Q: What does r2SCAN+rVV10 give for the ligand transfer F* + Al(CH3)3 → CH3* + AlF(CH3)2, which hands CH3 to a top Hf atom (originally bonded to 6 F; already with 1 CH3 in place of as many F) on HfF4(100) (1.52 nm² supercell) (remark: the saddle may be that of another motion)?
A: The r(C-Hf) at the TS, bond formed is 2.24 Å, the r(Al-F) at the TS, bond formed is 1.78 Å, the Al-C separation at the saddle point (bond broken in the reaction) is 3.49 Å, the F-Hf separation at the saddle point (bond broken in the reaction) is 2.10 Å and the lower bound on the barrier's imaginary frequency along the reaction coordinate at the transition state is 45 1/cm.